Computed values

rev-vdW-DF2 run on CH2CHCH2 adsorbed on Ir(211) precovered with 7.3 CO per nm², 1.09 nm² cell (remark: the layer rearranges into a higher form than its reference, and a lower one may exist; the layer has a lower arrangement that the search missed) finished: d(C_ads–Ir_surf), shortest = 2.12 Å, longest intra-adsorbate C-H bond length = 1.10 Å, longest C–C bond in the adsorbed species = 1.46 Å
rev-vdW-DF2 run on CO(ads) on (Al,Ir)-terminated IrAl(110) with Al(CH3)(ads) already present at 6.8 nm⁻², 1.02 nm² cell finished: d(C_ads–Ir_surf), shortest = 1.86 Å, C-O bond length of the adsorbed species = 1.17 Å